DFT results

Within DFT-LDA, K2InH5 [P4/mmm, #123] is found to have a bulk modulus B0 of 21 GPa.

Within MACE-MPA-0 (machine-learned potential), SrCaAuSb [F-43m] is found to have a formation energy of -0.91 eV atom⁻¹.

TaReS3Se [P3m1, #156] was studied in DFT-LDA, where its formation energy equals -0.74 eV atom⁻¹.

Ga3AlN3P [P3m1, #156] was studied in optB86b-vdW, where its cell volume per atom equals 13.4 Å3/atom.

orthorhombic Ag3Sn was studied in r2SCAN meta-GGA, where its wavenumber of the lowest-lying optical phonon at the Brillouin zone centre (negative if imaginary) equals 61.23 cm^-1.

ordered RhCo2Al0.5Ga2.5 [I4/mmm, #139] was studied in r2SCAN+rVV10, where its mean density of states in a window of roughly ±0.4 eV centred on EF equals 0.353 states/eV per atom, its degree of spin polarisation around EF equals 24.08 % and its maximum local spin moment equals 0.668 μB.

MgZn2As2 [P-3m1] (on the lattice of MgZn2P2) was studied in HSE06 hybrid DFT, where its theoretical minimum direct energy gap equals 1.859 eV.

Within r2SCAN meta-GGA, ZrIn2Si [I4/mmm] is found to have a mean density of states in a window of roughly ±0.2 eV centred on EF of 0.504 states/eV per atom, an average band velocity magnitude at EF of 5.696 10⁵ m/s, a ħω_p (directional average) of 5.469 eV, a basal-plane Drude plasma energy ħω_p of 5.247 eV, a c-axis unscreened plasma energy of 5.887 eV and a direction-averaged resistivity scaling figure of merit (ρ0λ) of 11.68 10⁻¹⁶ Ω m².

Mg2CdS3 [Cc, #9] was studied in r2SCAN meta-GGA, where its cell volume per atom equals 23.5 Å3/atom.

Within r2SCAN meta-GGA, ScAl4P5 [I-4] (on the lattice of ScAl4As5) (remark: without LO-TO splitting) is found to have a top zone-centre optical mode of 366 cm^-1.

zinc-blende CdS [F-43m] was studied in DFT (PBEsol) (remark: doubtful), where its orientationally averaged electronic relative permittivity εr,∞ equals 6.422 and its directionally averaged long-wavelength refractive index equals 2.534. Experiment gives it an electronic permittivity of 5.27 (zincblende) and a refractive index of 2.5 (hawleyite, at 589 nm).

Within DFT (PBEsol), YSc2InN4 [Cmmm, #65] (remark: doubtful: two programs disagree under PBEsol) is found to have an orientationally averaged effective hole mass (harmonic average) of 0.744 m_e.

Within PET-MAD-S 1.6 (machine-learned potential), Na8SF6 [R-3] is found to have an elastic constant C11 of 57.97 GPa, an elastic constant C12 of 35.34 GPa, an elastic constant C13 of 18.11 GPa, an elastic constant C33 of 38.87 GPa and an elastic constant C44 of 6.96 GPa.

Within DFT (PBEsol), CuZrSn [P6_3mc, #186] is found to have a resistivity ρ at 300 K of 48.7 μΩ cm.

Within DFT (PBEsol), Ca2P2O7 [C2/m] is found to have a polycrystalline shear wave velocity of 3.904 km s⁻¹ and a θD from the mean sound velocity of 551.8 K.

Within vdW-DF3-opt1, TiGe2 [P6222] is found to have a mean density of states in a window of roughly ±0.2 eV centred on EF of 0.459 states/eV per atom.